Computed values

When W<sub>6</sub>RuC<sub>7</sub> (space group P-6m2) (face: (0 0 1)) is calculated with r²SCAN, the Wulff-averaged surface energy is 3.51 J/m², the percentage of total facet area from the dominant form in the equilibrium morphology is 28 %, the degree of flatness of the equilibrium particle shape is 1.02, the elongation of the Wulff shape is 1, the sphericity of the Wulff shape is 0.96 and the nanoparticle formation energy (size 5 nm) is 0.243 eV per atom.